First-principles data

non-crystalline Al<sub>3</sub>O<sub>3</sub>N, reaction Al-O + H2 → Al-H + H-O of one molecule with one Al-O bond, single representative site, d(Al–O) = 1.76 Å, attacked Al coordination: 2 O + 2 N, leaving O coordination: 3 Al, ∠Al–O–Al = 93° and 137° to the breaking bond by r2SCAN+rVV10 (remark: a learned potential made the glass; other bonds change too; the attacked bond doesn't fully break) → zero-point energy correction to the transition-state energy relative to the free gas and the empty glass 0.16 eV, ZPE(products) − ZPE(free reactant molecule) − ZPE(empty glass) 0.26 eV